DFT results

Ra3BiN [Pm-3m] by r²SCAN+rVV10 => calculated band gap 0.00 eV
LaGaBr4Cl2 [P2] by HSE06 hybrid DFT => calculated band gap 4.62 eV